Calculated properties

Mo₃Ir₄Sn₈ (P3̄m1, #164) by r2SCAN, for the best-conducting or the mean polarisation (remark: above a zero of ε1 at 1.47 eV that is too damped to count) -> lowest plasmon energy for the most conductive or the average polarisation 18.07 eV
LiAlO₂ (P6₃mc, #186) by r2SCAN -> density ρ 3.38 g/cm^3, energy relative to the most stable decomposition products 40 meV per atom, cohesive energy 5.64 eV atom⁻¹; vs experimental value: LiAlO2 (phase not stated): density = 2.554 g/cm³